First-principles data

Calculations on the aqueous cleavage of the Si-O bond of Si(OH)3-OPO(OH)2 (a cluster model of phosphosilicate glass) by HF with H3PO4 (3 further explicit waters, etchant at 1 mol/L, its parts already together, associative path) with r2SCAN-D4/SMD//B3LYP-D4 (remark: this method missed its lab check) yield a ΔG(separated reactants → reactant complex) at 25 °C of -18.9 kJ/mol, a G(TS1) − ΣG(isolated reactants) at 25 °C (Si–F bond formation and 2 H transfers) of 19.0 kJ/mol, a ΔG_IM relative to the sum of the isolated reactants (adduct intermediate, T = 25 °C) of -19.7 kJ/mol, a ΔG of TS2 vs. separated reactants (Si–O cleavage, 25 °C) of -8.4 kJ/mol and a Gibbs free energy of the product complex relative to the separated reactants at 25 °C of -41.7 kJ/mol. With LC-ωPBE-D3(BJ)/SMD//B3LYP-D4, we obtain for the Sn–O bond-breaking reaction of HF with the Sn(OH)₃-OSn(OH)₂CH₃ cluster (Sn-oxo photoresist model) in water (3 further explicit waters, etchant at 1 mol/L, a path on which the metal first binds the new group) (remark: this method missed its lab check; includes the metal's uptake of water; the metal may hold too few waters; forms with a further bridge, which can be much lower, were left out) a ΔG(separated reactants → reactant complex) at 25 °C of -46.3 kJ/mol, a Gibbs free energy of the first transition state (Sn-F bond formation and H transfer) relative to the separated reactants at 25 °C of -13.7 kJ/mol, a Gibbs free energy change from the separated reactants to the bond-intact intermediate bearing a new non-water ligand on the metal center at 25 °C of -69.2 kJ/mol, a ΔG of TS2 vs. separated reactants (Sn–O cleavage, 25 °C) of -32.3 kJ/mol and a Gibbs free energy of the product complex relative to the separated reactants at 25 °C of -61.3 kJ/mol. Calculations on acid hydrolysis of the Si-O bond in the Si(CH₂Cl)(CH₃)₂-OSiH₃ cluster model of a silylated oxide or low-k film by H₃O⁺ in aqueous solution (3 further explicit waters, etchant at 1 mol/L, direct path with no adduct) with PBE0-D3(BJ)/SMD//B3LYP-D4 (remark: this method missed its lab check; probably too high, as the hydronium must stay beside the bond) yield a ΔG(separated reactants → reactant complex) at 25 °C of 29.8 kJ/mol, a ΔG_TS (relative to separated reactants, Si-O formation, Si-O cleavage, H transfer, T = 25 °C) of 101.2 kJ/mol and a Gibbs free energy of the product complex relative to the separated reactants at 25 °C of 44.0 kJ/mol. With LC-ωPBE-D3(BJ)/SMD//B3LYP-D4, we obtain for Ti-N bond rupture in aqueous solution for the cluster Ti(OH)₃-NHTi(OH)₃ (model of the oxidized Ti nitride surface) attacked by HO₂⁻ with its O-O bond left intact (3 further explicit waters, etchant at 1 mol/L, a path on which the metal first binds the new group) (remark: this method missed its lab check; includes the metal's uptake of water; the metal may hold too few waters; forms with a further bridge, which can be much lower, were left out) a ΔG(separated reactants → reactant complex) at 25 °C of -73.2 kJ/mol, a G(TS1) − G(separated reactants) for Ti–O formation at 25 °C of -50.9 kJ/mol, a Gibbs energy change at 25 °C from the separated reactants to the first intermediate (bond uncleaved, metal bearing a new group other than water) of -60.8 kJ/mol, a ΔG of the second intermediate vs. separated reactants (bond intact, new ligand other than H2O on the metal, 25 °C) of -80.5 kJ/mol, a ΔG(TS3, H transfer) vs. separated reactants at 25 °C of -75.2 kJ/mol and a relative Gibbs energy of IM3 (bond unbroken, new non-aqua ligand on the metal center, separated reactants = 0, 25 °C) of -101.1 kJ/mol. With ωB97M-V/SMD//B3LYP-D4, we obtain for the aqueous cleavage of the Ge-O bond of GeH2(GeH3)-OH (a cluster model of germanium) by water (3 further explicit waters, in pure water, associative path) (remark: this method missed its lab check) a ΔG(separated reactants → reactant complex) at 25 °C of 15.1 kJ/mol, a ΔG_IM relative to the sum of the isolated reactants (adduct intermediate, T = 25 °C) of 101.8 kJ/mol and a Gibbs free energy of the product complex relative to the separated reactants at 25 °C of 17.4 kJ/mol. Calculations on the rupture of the Zr–O linkage of Zr(OSiH₃)₂(OH)–OSiH₃ (a molecular model of zirconium silicate) on reaction with H₃PO₄ in water (3 further explicit waters, etchant at 1 mol/L, a path on which the metal first binds the new group) with ωB97M-V/SMD//B3LYP-D4 (remark: this method missed its lab check; includes the metal's uptake of water; the metal may hold too few waters; forms with a further bridge, which can be much lower, were left out) yield a ΔG(separated reactants → reactant complex) at 25 °C of -50.8 kJ/mol, a G(TS1) − G(separated reactants) for Zr–O formation at 25 °C of -15.0 kJ/mol, a Gibbs energy change at 25 °C from the separated reactants to the first intermediate (bond uncleaved, metal bearing a new group other than water) of -72.0 kJ/mol, a ΔG of the second intermediate vs. separated reactants (bond intact, new ligand other than H2O on the metal, 25 °C) of -44.6 kJ/mol, a ΔG(TS3, Zr–O cleavage) vs. separated reactants at 25 °C of -19.9 kJ/mol and a Gibbs free energy of the product complex relative to the separated reactants at 25 °C of -43.5 kJ/mol. Calculations on the cleavage of the Al–O bond by H₃PO₄ in water for the Al(OH)₂(H₂O)-OAl(OH)₂(H₂O) cluster model of Al₂O₃ (3 further explicit waters, etchant at 1 mol/L, a path on which the metal first binds the new group) with r2SCAN-D4/SMD//B3LYP-D4 (remark: this method missed its lab check; includes the metal's uptake of water; the metal may hold too few waters; forms with a further bridge, which can be much lower, were left out) yield a ΔG(separated reactants → reactant complex) at 25 °C of -57.2 kJ/mol, a G(TS1) − G(separated reactants) for Al–O formation at 25 °C of -33.8 kJ/mol, a ΔG of TS2 vs. separated reactants (Al–O cleavage, 25 °C) of -27.9 kJ/mol and a Gibbs free energy of the product complex relative to the separated reactants at 25 °C of -67.8 kJ/mol. Calculations on the aqueous cleavage of the Ge-Ge bond of Ge(OH)-Ge at a corner of a ten-atom cage cut from germanium and capped with H, as on a (111) face (a cluster model of germanium) by F⁻ (3 further explicit waters, etchant at 1 mol/L, direct path with no adduct) with ωB97M-V/C-PCM//B3LYP-D4 (remark: this method missed its lab check) yield a ΔG(separated reactants → reactant complex) at 25 °C of 28.3 kJ/mol, a relative free energy of the post-cleavage intermediate carrying a new group on its center (25 °C, sum of isolated reactants set to zero) of 85.9 kJ/mol, a Gibbs free energy of the second transition state (H transfer) relative to the separated reactants at 25 °C of 132.4 kJ/mol and a Gibbs free energy of the product complex relative to the separated reactants at 25 °C of 63.3 kJ/mol. With LC-ωPBE-D3(BJ)/SMD//B3LYP-D4, we obtain for aqueous-phase Si–C bond cleavage by H2O in a Si(OH)₃-CH₃ cluster model of low-k organosilicate glass (1 further explicit water, in pure water, direct path with no adduct) (remark: this method missed its lab check) a ΔG(separated reactants → reactant complex) at 25 °C of 16.2 kJ/mol, a free-energy level of the transition state relative to the separated reactants, Si-O bond making with Si-C scission and H transfer, 25 °C of 208.1 kJ/mol and a Gibbs free energy of the product complex relative to the separated reactants at 25 °C of -68.4 kJ/mol. Calculations on the cleavage of the Si–O bond by H₃PO₄ in water for the SiF₃-OSiF₃ cluster model of SiO₂ (3 further explicit waters, etchant at 1 mol/L, associative path) with PBE0-D3(BJ)/SMD//B3LYP-D4 (remark: this method missed its lab check) yield a ΔG(separated reactants → reactant complex) at 25 °C of 19.2 kJ/mol, a Gibbs free energy of the first transition state (Si-O bond formation and H transfer) relative to the separated reactants at 25 °C of 20.3 kJ/mol, a relative Gibbs energy of intermediate 1 (adduct, 25 °C, separated reactants = 0) of -1.1 kJ/mol, a G(TS2) − ΣG(isolated reactants) for the Si–O bond-forming step at 25 °C of 21.9 kJ/mol, a G_rel of intermediate 2 (adduct, 25 °C, reference: reactants at infinite separation) of 0.4 kJ/mol and a G(TS3) − G(separated reactants) at 25 °C for Si–O bond breaking with 2 H transfers of 35.1 kJ/mol. With r2SCAN-D4/SMD//B3LYP-D4, we obtain for the aqueous scission of the Si-C bond in Si(OH)₂F-CH₂SiH₃, modelling SiC or SiCO, by a pair of HF molecules (3 further explicit waters, etchant at 1 mol/L, its parts already together, associative path) (remark: this method missed its lab check) a ΔG(separated reactants → reactant complex) at 25 °C of 17.4 kJ/mol, a G(TS1) − G(separated reactants) for Si–F formation at 25 °C of 46.3 kJ/mol, a relative Gibbs energy of intermediate 1 (adduct, 25 °C, separated reactants = 0) of 23.4 kJ/mol, a Gibbs energy at 25 °C of the 2nd TS (Si–F bond formation, 3 hydrogen transfers) minus that of the separated reactants of 94.2 kJ/mol, a G_rel of intermediate 2 (adduct, 25 °C, reference: reactants at infinite separation) of 22.6 kJ/mol and a Gibbs energy of the third transition state relative to the separated reactants (Si-C breaking and H transfer, 25 °C) of 123.0 kJ/mol. Calculations on the aqueous cleavage of the B-O bond of [BF3-OSiH3]⁻ (a cluster model of borosilicate glass) by water (helped by H3PO4) (3 further explicit waters, etchant at 1 mol/L, direct path with no adduct) with r2SCAN-D4/SMD//B3LYP-D4 (remark: this method missed its lab check) yield a ΔG(separated reactants → reactant complex) at 25 °C of 5.4 kJ/mol, a ΔG_TS (relative to separated reactants, B-O formation, B-O cleavage, H transfer, T = 25 °C) of 118.4 kJ/mol and a Gibbs free energy of the product complex relative to the separated reactants at 25 °C of 12.1 kJ/mol. Calculations on the aqueous cleavage of the In-As bond of In(OH)2(H2O)-AsH2 (a cluster model of InAs) by water (3 further explicit waters, in pure water, hydrolysis) with ωB97M-V/C-PCM//B3LYP-D4 (remark: this method missed its lab check; includes the metal's uptake of water; the metal may hold too few waters) yield a ΔG(separated reactants → reactant complex) at 25 °C of -23.4 kJ/mol, a ΔG of TS2 vs. separated reactants (In–As cleavage, 25 °C) of 37.4 kJ/mol and a Gibbs free energy of the product complex relative to the separated reactants at 25 °C of 39.2 kJ/mol. With ωB97M-V/SMD//B3LYP-D4, we obtain for the cleavage of the Ge–Ge bond in Ge(GeH₃)(OH)₂-GeH₃ (Ge cluster model) by F⁻ in aqueous solution (6 further explicit waters, etchant at 1 mol/L, associative path) (remark: this method missed its lab check) a ΔG(separated reactants → reactant complex) at 25 °C of 8.0 kJ/mol, a G(TS1) − G(separated reactants) for Ge–F formation at 25 °C of 36.8 kJ/mol, a relative Gibbs energy of intermediate 1 (adduct, 25 °C, separated reactants = 0) of 31.9 kJ/mol, a Gibbs free energy ΔG at 25 °C of the second transition state, in which the Ge–Ge bond breaks, referenced to infinitely separated reactants of 100.2 kJ/mol, a G(INT2) − G(separated reactants) at 25 °C (bond broken, new group on the center) of 85.8 kJ/mol and a ΔG(TS3, H transfer) vs. separated reactants at 25 °C of 105.7 kJ/mol. With r2SCAN-D4/SMD//B3LYP-D4, we obtain for the aqueous cleavage of the Si-H bond of Si-H on the dimer of a nine-atom cage cut from Si(100) and capped with H (a cluster model of silicon) by water (helped by NH3) (3 further explicit waters, etchant at 1 mol/L, associative path) (remark: this method missed its lab check) a ΔG(separated reactants → reactant complex) at 25 °C of 29.8 kJ/mol, a Gibbs free energy of the first transition state (Si-O bond formation and H transfer) relative to the separated reactants at 25 °C of 70.6 kJ/mol, a ΔG_IM relative to the sum of the isolated reactants (adduct intermediate, T = 25 °C) of 60.5 kJ/mol, a free energy of the second transition state (Si–H bond breaking with 2 hydrogen transfers) with respect to the isolated reactants at 25 °C of 90.0 kJ/mol and a Gibbs free energy of the product complex relative to the separated reactants at 25 °C of -34.9 kJ/mol. Calculations on the aqueous oxidation of the Si-Ge bond of Si(OH)F2-GeH3 (a cluster model of SiGe) by peracetic acid (3 further explicit waters, etchant at 1 mol/L, multistep oxidation) with ωB97M-V/C-PCM//B3LYP-D4 (remark: this method missed its lab check) yield a ΔG(separated reactants → reactant complex) at 25 °C of 31.2 kJ/mol, a Gibbs free energy of the first transition state (Si-O bond formation and H transfer) relative to the separated reactants at 25 °C of 58.6 kJ/mol, a ΔG_IM relative to the sum of the isolated reactants (adduct intermediate, T = 25 °C) of 45.1 kJ/mol, a relative Gibbs energy of TS2 at 25 °C (forming Ge–O, breaking Si–Ge and O–O, separated reactants = 0) of 70.9 kJ/mol and a Gibbs free energy of the product complex relative to the separated reactants at 25 °C of -452.4 kJ/mol.